PBEsol run on cubic PtPS [P2₁3] finished: length of lattice vector a = 5.793 angstrom, calculated density = 8.820 g/cm^3, average nearest-neighbor distance = 2.227 angstrom, separation of the closest pair of atoms = 2.153 angstrom
r²SCAN run on monoclinic CsAuTeSe₂ [C2/c] finished: length of lattice vector a = 6.871 angstrom, unit cell dimension b = 13.52 angstrom, c-axis length = 7.928 angstrom
r²SCAN run on orthorhombic V₃Ir₅ [Amm2], Pd-for-Ir substitution (site 2 of 3), substitution level 1/20 finished: length of lattice vector a = 4.331 angstrom, unit cell dimension b = 5.429 angstrom, c-axis length = 9.347 angstrom, mean dopant–neighbour distance over the 12 closest atoms = 2.716 angstrom, ΔV/V (per-atom volumes) = 0.107 %
r²SCAN run on Sr3RhN3 [P63/m] finished: length of lattice vector a = 7.653 angstrom, c-axis length = 5.313 angstrom
r²SCAN run on tetragonal Mg₂Au₂Ag [P4/mbm] finished: length of lattice vector a = 7.517 angstrom, c-axis length = 3.259 angstrom, calculated density = 9.927 g/cm^3, average nearest-neighbor distance = 2.737 angstrom, separation of the closest pair of atoms = 2.691 angstrom
r²SCAN run on cubic WZn₆ [Fm3̄m] finished: length of lattice vector a = 7.616 angstrom
HSE06 run on monoclinic Li₃RuO₄ [P2/c] finished: length of lattice vector a = 5.099 angstrom, unit cell dimension b = 5.842 angstrom, c-axis length = 5.071 angstrom
r²SCAN run on tetragonal LaZrSi [P4/nmm] finished: length of lattice vector a = 4.328 angstrom, c-axis length = 8.044 angstrom, calculated density = 5.691 g/cm^3, average nearest-neighbor distance = 2.971 angstrom, separation of the closest pair of atoms = 2.845 angstrom
r²SCAN run on Mg2Si2PAs3 [C2], Se substituting for P, 1 in 4 finished: length of lattice vector a = 12.28 angstrom, unit cell dimension b = 5.835 angstrom, c-axis length = 5.886 angstrom, mean dopant–neighbour distance over the 4 closest atoms = 2.568 angstrom, ΔV/V (per-atom volumes) = 1.165 %
r²SCAN run on Ta2Si [I4/mcm], Mg substituting for Si, 1 in 8 finished: length of lattice vector a = 6.203 angstrom, c-axis length = 5.068 angstrom, mean dopant–neighbour distance over the 10 closest atoms = 2.671 angstrom, ΔV/V (per-atom volumes) = 1.503 %
r²SCAN run on cubic Co₂FeSi [Fm3̄m], Pb-for-Si substitution, substitution level 1/8 finished: length of lattice vector a = 5.665 angstrom, mean dopant–neighbour distance over the 8 closest atoms = 2.567 angstrom, ΔV/V (per-atom volumes) = 3.542 %
r²SCAN run on trigonal Pt₂Bi₃Te [P3̄] finished: length of lattice vector a = 8.149 angstrom, c-axis length = 5.644 angstrom
r²SCAN run on Mg2PdGa3 [P63/mmc], Cd substituting for Ga, 1 in 18 finished: length of lattice vector a = 5.248 angstrom, c-axis length = 8.515 angstrom, mean dopant–neighbour distance over the 6 closest atoms = 2.717 angstrom, ΔV/V (per-atom volumes) = 1.189 %
r²SCAN run on tetragonal Mn₁₄FeCo [P4/mmm] (remark: doubtful: the cell may not be fully relaxed) finished: length of lattice vector a = 5.455 angstrom, c-axis length = 7.141 angstrom
r²SCAN run on cubic Ti₆PdBi [Pm3̄], Ge-for-Bi substitution, substitution level 1/4 finished: length of lattice vector a = 5.132 angstrom, mean dopant–neighbour distance over the 12 closest atoms = 2.813 angstrom, ΔV/V (per-atom volumes) = -1.751 %
r²SCAN run on monoclinic SrPb₂Te₃ [C2/m] finished: length of lattice vector a = 8.073 angstrom, unit cell dimension b = 14.04 angstrom, c-axis length = 4.668 angstrom
r²SCAN run on orthorhombic La₄Te₇ [Cmm2], Br-for-Te substitution (5-fold site), substitution level 1/21 finished: length of lattice vector a = 9.057 angstrom, unit cell dimension b = 9.057 angstrom, c-axis length = 9.142 angstrom, mean dopant–neighbour distance over the 5 closest atoms = 3.373 angstrom, ΔV/V (per-atom volumes) = -0.214 %
r²SCAN run on tetragonal Mg₁₂RhIn₃ [P4/mmm], Ga-for-In substitution (site 2 of 2), substitution level 1/6 finished: length of lattice vector a = 4.399 angstrom, c-axis length = 17.10 angstrom, mean dopant–neighbour distance over the 12 closest atoms = 3.092 angstrom, ΔV/V (per-atom volumes) = -1.214 %
PBEsol run on tetragonal UFe₂P₂ [I4/mmm] finished: length of lattice vector a = 3.758 angstrom, c-axis length = 9.210 angstrom
r²SCAN run on monoclinic In₆N₂P₃Sb [Pm], Se-for-P substitution (site 3 of 3), substitution level 1/6 finished: length of lattice vector a = 5.597 angstrom, unit cell dimension b = 4.049 angstrom, c-axis length = 12.47 angstrom, mean dopant–neighbour distance over the 4 closest atoms = 2.806 angstrom, ΔV/V (per-atom volumes) = 1.777 %
r2SCAN+D3(BJ) run on 4H-NbSe₂ finished: length of lattice vector a = 3.458 angstrom, c-axis length = 25.24 angstrom; vs experiment: a = 3.44, c = 25.24 Å (4Ha)
r²SCAN run on monoclinic Ti₂Pt₂GeSi [Pm] finished: length of lattice vector a = 10.23 angstrom, unit cell dimension b = 4.175 angstrom, c-axis length = 10.23 angstrom
PBEsol run on trigonal UCu₂As₂ [P3̄m1], Pt-for-Cu substitution, substitution level 1/12 finished: length of lattice vector a = 4.015 angstrom, c-axis length = 6.451 angstrom, mean dopant–neighbour distance over the 4 closest atoms = 2.499 angstrom, ΔV/V (per-atom volumes) = 0.372 %
r²SCAN run on cubic InTe [Fm3̄m], I-for-Te substitution, substitution level 1/16 finished: length of lattice vector a = 6.265 angstrom, mean dopant–neighbour distance over the 6 closest atoms = 3.251 angstrom, ΔV/V (per-atom volumes) = 1.652 %
PBEsol run on InSb-IV [Cmcm], Nb substituting for In (site 1 of 2), 1 in 12 finished: length of lattice vector a = 5.974 angstrom, unit cell dimension b = 6.139 angstrom, c-axis length = 17.34 angstrom, mean dopant–neighbour distance over the 8 closest atoms = 3.058 angstrom, ΔV/V (per-atom volumes) = -2.752 %
r²SCAN run on cubic Mn₂CoAl [F4̄3m], Re-for-Co substitution, substitution level 1/8 (remark: doubtful) finished: length of lattice vector a = 5.929 angstrom, mean dopant–neighbour distance over the 8 closest atoms = 2.632 angstrom, ΔV/V (per-atom volumes) = 1.135 %
r²SCAN run on In6P2AsSb3 [Pm], Te substituting for Sb (site 3 of 3), 1 in 6 finished: length of lattice vector a = 7.729 angstrom, unit cell dimension b = 4.452 angstrom, c-axis length = 10.87 angstrom, mean dopant–neighbour distance over the 4 closest atoms = 2.918 angstrom, ΔV/V (per-atom volumes) = 1.308 %
PBEsol run on rhombohedral CoPtNiAl [R3m] finished: length of lattice vector a = 2.695 angstrom, c-axis length = 24.01 angstrom, calculated density = 11.21 g/cm^3, average nearest-neighbor distance = 2.474 angstrom, separation of the closest pair of atoms = 2.418 angstrom
r²SCAN run on monoclinic Ru₅Rh₄Pt [Pm] finished: length of lattice vector a = 2.707 angstrom, unit cell dimension b = 4.303 angstrom, c-axis length = 11.90 angstrom
PBEsol run on Al [I4/mmm], Ir substituting for Al, 3.12% Ir finished: length of lattice vector a = 2.820 angstrom, c-axis length = 3.989 angstrom, mean dopant–neighbour distance over the 12 closest atoms = 2.763 angstrom, ΔV/V (per-atom volumes) = -1.898 %
r²SCAN run on A15 V₃Co finished: length of lattice vector a = 4.620 angstrom, calculated density = 7.131 g/cm^3, average nearest-neighbor distance = 2.378 angstrom, mean bond length at the Co site for 12-fold coordination = 2.583 angstrom; vs experiment: a = 4.675 Å (cubic)
r²SCAN run on monoclinic Al₇P₅As₂ [Cm], Sn-for-Al substitution (site 6 of 7), substitution level 1/21 finished: length of lattice vector a = 17.07 angstrom, unit cell dimension b = 3.937 angstrom, c-axis length = 9.592 angstrom, mean dopant–neighbour distance over the 4 closest atoms = 2.530 angstrom, ΔV/V (per-atom volumes) = 0.782 %